DFT results

Task: estimate the r²SCAN+U result for Mn6O11Sr (#36).
Answer: field gradient Vzz (Sr) -5.41 ×10²¹ V/m², field gradient's asymmetry (Sr) 0.35, quadrupole coupling size (Sr) 39.9 MHz and highest NQR line (Sr) 6.58 MHz

Q: What does r2SCAN meta-GGA give for InPd6SiSr2 (#12)?
A: The electrons per atom (filled shells, Si 3p) is 2.8 and the band centre from the Fermi level (filled shells, Si 3p) is -3.63 eV.